Calculated properties

tetragonal (P42/nmc) Hf0.5Zr0.5O2 with Sc on 6.25% of the cation sites and P on 6.25% of the cation sites (stress-free, one quasi-random Hf14Zr14Sc2P2O64 cell) was studied in HSE06 (remark: not checked against measurements; the tetragonal cell is distorted, and is tetragonal only on average; the cell is held, and may deform if free), where its mean high-frequency relative permittivity equals 4.40.
Within LDA, polar orthorhombic (Pca21) Hf0.5Zr0.5O2 with Y on 3.12% of the cation sites and P on 3.12% of the cation sites (stress-free, one quasi-random Hf15Zr15YPO64 cell) (remark: not checked against measurements) is found to have a mean high-frequency relative permittivity of 5.22.
Within LDA, O-deficient t-Hf0.5Zr0.5O2 (P42/nmc) with 3.12% of O sites vacant and uncompensated (in-plane lattice fixed to the polar phase's (001) plane at -2% biaxial strain, most stable orientation of this phase, one Hf16Zr16O62 special quasirandom structure) (remark: not checked against measurements) is found to have a mean high-frequency relative permittivity of 6.00.
monoclinic HfO2, space group P21/c, with Ca on 6.25% and Nb on 12.5% of cation sites (relaxed lattice parameters and positions (zero stress), one Hf26Nb4Ca2O64 SQS, no configurational averaging) was studied in r2SCAN+rVV10 (remark: not checked against measurements), where its mean high-frequency relative permittivity equals 4.74.
Within PBEsol, P42/nmc tetragonal ZrO2:C (3.12% of anion sites) with charge-compensating V_O (3.12% of O sites) (Zr32C2O60 supercell, cell shape and volume relaxed to zero stress) (remark: not checked against measurements) is found to have a mean high-frequency relative permittivity of 5.91.
Within r2SCAN, P42/nmc tetragonal Hf0.5Zr0.5O2 containing 6.25% strontium and 12.5% tantalum on the metal sites (relaxed lattice parameters and positions (zero stress), one Hf13Zr13Ta4Sr2O64 SQS, no configurational averaging) (remark: not checked against measurements; the tetragonal cell is distorted, and is tetragonal only on average) is found to have a mean high-frequency relative permittivity of 4.96.
Within HSE06, tetragonal ZrO2 in P42/nmc with Mg at 3.12% of the cation sites, compensating O vacancies at 1.56% and non-compensating O vacancies at 1.56% of the O sites (relaxed lattice parameters and positions (zero stress), one Zr31MgO62 SQS, no configurational averaging) (remark: not checked against measurements) is found to have a mean high-frequency relative permittivity of 4.85.
P42/nmc tetragonal Hf0.5Zr0.5O2 containing 6.25% aluminum and 6.25% phosphorus on the metal sites (relaxed lattice parameters and positions (zero stress), one Hf14Zr14Al2P2O64 SQS, no configurational averaging) was studied in r2SCAN (remark: not checked against measurements; the tetragonal cell is distorted, and is tetragonal only on average), where its mean high-frequency relative permittivity equals 4.65.
P42/nmc tetragonal Hf0.5Zr0.5O2 containing 9.38% gallium and 9.38% phosphorus on the metal sites (relaxed lattice parameters and positions (zero stress), one Hf13Zr13Ga3P3O64 SQS, no configurational averaging) was studied in r2SCAN (remark: not checked against measurements; the tetragonal cell is distorted, and is tetragonal only on average), where its mean high-frequency relative permittivity equals 4.61.
monoclinic ZrO2, space group P21/c, with Ga on 3.12% and V on 3.12% of cation sites (relaxed lattice parameters and positions (zero stress), one Zr30GaVO64 SQS, no configurational averaging) was studied in PBEsol (remark: not checked against measurements), where its mean high-frequency relative permittivity equals 5.41.
Within PBEsol, P42/nmc tetragonal HfO2 containing 9.38% lanthanum and 9.38% vanadium on the metal sites (relaxed lattice parameters and positions (zero stress), one Hf26La3V3O64 SQS, no configurational averaging) (remark: not checked against measurements; the tetragonal cell is distorted, and is tetragonal only on average) is found to have a mean high-frequency relative permittivity of 5.35.
Within HSE06, monoclinic (P21/c) ZrO2 with S on 1.56% of the anion sites (Zr32O63S supercell, cell shape and volume relaxed to zero stress) (remark: not checked against measurements) is found to have a mean high-frequency relative permittivity of 4.63.
Within LDA, the polar Pca2₁ phase of HfO2 with 6.25 cat.% Si and 6.25 cat.% Sn (relaxed lattice parameters and positions (zero stress), one Hf28Si2Sn2O64 SQS, no configurational averaging) (remark: not checked against measurements; the polar phase is strongly distorted) is found to have a mean high-frequency relative permittivity of 5.02.
Within HSE06, monoclinic HfO2, space group P21/c, with La on 3.12% and V on 3.12% of cation sites (relaxed lattice parameters and positions (zero stress), one Hf30LaVO64 SQS, no configurational averaging) (remark: not checked against measurements) is found to have a mean high-frequency relative permittivity of 4.34.
Within HSE06, monoclinic (P21/c) HfO2 with Sr on 6.25% of the cation sites and W on 6.25% of the cation sites (stress-free, one quasi-random Hf28Sr2W2O64 cell) (remark: not checked against measurements) is found to have a mean high-frequency relative permittivity of 4.33.
polar orthorhombic (Pca21) HfO2 with Al on 12.5% of the cation sites and Mo on 6.25% of the cation sites (stress-free, one quasi-random Hf26Al4Mo2O64 cell) was studied in r2SCAN (remark: not checked against measurements), where its mean high-frequency relative permittivity equals 4.73.